Q: What does GGA-PBE give for Li2ZnOSe in P4/mmm (+2.4% uniaxial strain along [100], other dimensions held)?
A: The mean distance to the closest neighbouring atom is 2.179 Å, the shortest bond length from Li to its first coordination sphere is 1.988 Å and the largest Li–ligand distance in the first coordination shell is 2.035 Å.

Q: What does GGA-PBEsol give for In₃AsSb₂ in P3m1?
A: The mean distance to the closest neighbouring atom is 2.737 Å, the unit-cell edge length a is 4.502 Å, the c is 22.19 Å and the average distance from the In site to its 4 nearest neighbors is 2.765 Å.

Q: What does GGA-PBEsol give for ZrNbMo2N4 in P2/m (+1.5% biaxial strain in the (001) plane, other dimensions held)?
A: The mean distance to the closest neighbouring atom is 2.201 Å, the shortest bond length from N to its first coordination sphere is 2.169 Å and the largest N–ligand distance in the first coordination shell is 2.280 Å.

Q: What does PBE+D3(BJ) give for CuO₄I in I4̄2m (remark: doubtful)?
A: The mean distance to the closest neighbouring atom is 1.875 Å, the unit-cell edge length a is 4.824 Å, the c is 7.298 Å and the average distance from the Cu site to its 4 nearest neighbors is 1.987 Å.

Q: What does PBE+D3(BJ) give for a nanosheet of Mo₂W₂STe₇ (isotropic in-plane strain of +0.75%)?
A: The mean distance to the closest neighbouring atom is 2.663 Å, the thickness d from the bottommost to the topmost atom is 10.61 Å, the shortest bond length from S to its first coordination sphere is 2.393 Å and the largest S–ligand distance in the first coordination shell is 2.405 Å.

Task: estimate the PBE+D3(BJ) result for MoSSe in P6̄m2 (+2% (0001) biaxial strain, out-of-plane dimension fixed).
Answer: mean distance to the closest neighbouring atom 2.479 Å, shortest bond length from Mo to its first coordination sphere 2.430 Å and largest Mo–ligand distance in the first coordination shell 2.528 Å

Task: estimate the GGA-PBEsol result for D019 GaTi₃ (+1.5% (0001) biaxial strain, out-of-plane dimension fixed).
Answer: mean distance to the closest neighbouring atom 2.796 Å, shortest bond length from Ga to its first coordination sphere 2.807 Å and largest Ga–ligand distance in the first coordination shell 2.852 Å

Task: estimate the r²SCAN result for GeSiO₄ in P2 (same cell size and shape as SnSiO₄).
Answer: mean distance to the closest neighbouring atom 1.657 Å and average distance from the Ge site to its 4 nearest neighbors 1.747 Å

Task: estimate the GGA-PBEsol result for the Pt-Pd compound PtPd in P4/mmm (same cell size and shape as FePd).
Answer: mean distance to the closest neighbouring atom 2.650 Å and average distance from the Pt site to its 12 nearest neighbors 2.657 Å

Q: What does GGA-PBEsol give for a nanosheet of molybdenum telluride MoTe₂ (isotropic in-plane strain of +1.5%)?
A: The mean distance to the closest neighbouring atom is 2.717 Å, the thickness d from the bottommost to the topmost atom is 4.065 Å, the shortest bond length from Te to its first coordination sphere is 2.676 Å and the largest Te–ligand distance in the first coordination shell is 2.823 Å.

Q: What does GGA-PBEsol give for Ti2CN in P4/mmm (+2% uniaxial strain along [100], other dimensions held)?
A: The mean distance to the closest neighbouring atom is 2.124 Å, the shortest bond length from Ti to its first coordination sphere is 2.124 Å and the largest Ti–ligand distance in the first coordination shell is 2.145 Å.

Q: What does GGA-PBEsol give for the cobalt nickel silicide Co₃NiSi₈ in Pmmm (+3% (001) biaxial strain, out-of-plane dimension fixed)?
A: The mean distance to the closest neighbouring atom is 2.331 Å, the shortest bond length from Ni to its first coordination sphere is 2.372 Å and the largest Ni–ligand distance in the first coordination shell is 2.375 Å.

Q: What does GGA-PBEsol give for the Pd-Zn compound PdZn₃ in P6̄m2 (same cell size and shape as PdAg₃)?
A: The mean distance to the closest neighbouring atom is 2.713 Å and the average distance from the Zn site to its 12 nearest neighbors is 2.861 Å.

Q: What does GGA-PBEsol give for the scandium gallium aluminum oxide Sc₂GaAlO₆ in Cm (+3.6% (100) biaxial strain, out-of-plane dimension fixed)?
A: The mean distance to the closest neighbouring atom is 1.924 Å, the shortest bond length from O to its first coordination sphere is 1.792 Å and the largest O–ligand distance in the first coordination shell is 2.237 Å.

Q: What does PBE+D3(BJ) give for a sheet of Mo2SeTe3 (+0.75% biaxial strain in its plane)?
A: The mean distance to the closest neighbouring atom is 2.658 Å, the thickness d from the bottommost to the topmost atom is 10.34 Å, the shortest bond length from Te to its first coordination sphere is 2.692 Å and the largest Te–ligand distance in the first coordination shell is 2.832 Å.

Q: What does GGA-PBEsol give for a nanosheet of Ga₂SeS (isotropic in-plane strain of +4.5%)?
A: The mean distance to the closest neighbouring atom is 2.444 Å, the thickness d from the bottommost to the topmost atom is 4.566 Å, the shortest bond length from Ga to its first coordination sphere is 2.419 Å and the largest Ga–ligand distance in the first coordination shell is 2.491 Å.

Q: What does GGA-PBEsol give for BiGaPAs in P3m1 (on the lattice of InGaPAs)?
A: The mean distance to the closest neighbouring atom is 2.569 Å and the average distance from the Bi site to its 4 nearest neighbors is 2.853 Å.

Q: What does GGA-PBE give for GeSi2N4 in Imma (+1.6% biaxial strain in the (001) plane, other dimensions held)?
A: The mean distance to the closest neighbouring atom is 1.857 Å, the shortest bond length from Si to its first coordination sphere is 1.807 Å and the largest Si–ligand distance in the first coordination shell is 1.955 Å.

Q: What does GGA-PBE give for the lead bismuth tantalum oxide Pb₂BiTaO₆ in P4/mmm (same cell size and shape as Ba₂BiTaO₆)?
A: The mean distance to the closest neighbouring atom is 2.261 Å and the average distance from the Pb site to its 12 nearest neighbors is 3.071 Å.

Task: estimate the GGA-PBE result for a nanosheet of tin rhenium sulfide SnReS₄.
Answer: mean distance to the closest neighbouring atom 2.436 Å, thickness d from the bottommost to the topmost atom 3.146 Å, unit-cell edge length a 3.323 Å, lattice constant b 6.283 Å and average distance from the Sn site to its 6 nearest neighbors 2.654 Å

Task: estimate the GGA-PBE result for Na2O in Pn-3m (on the lattice of Ag2O).
Answer: mean distance to the closest neighbouring atom 2.083 Å and average distance from the Na site to its 2 nearest neighbors 2.083 Å

Task: estimate the r²SCAN result for In₆P₅As in C222 (+2.4% (001) biaxial strain, out-of-plane dimension fixed).
Answer: mean distance to the closest neighbouring atom 2.606 Å, shortest bond length from In to its first coordination sphere 2.599 Å and largest In–ligand distance in the first coordination shell 2.663 Å

Q: What does GGA-PBE give for the hafnium titanium silicide HfTiSi₂ in Pmn2₁ (-2.25% (001) biaxial strain, out-of-plane dimension fixed)?
A: The mean distance to the closest neighbouring atom is 2.495 Å, the shortest bond length from Ti to its first coordination sphere is 2.532 Å and the largest Ti–ligand distance in the first coordination shell is 2.758 Å.

Task: estimate the GGA-PBEsol result for Hf₂GeSiO₈ in Cmm2 (same cell size and shape as Pb₂GeSiO₈).
Answer: mean distance to the closest neighbouring atom 1.911 Å and average distance from the Hf site to its 6 nearest neighbors 2.103 Å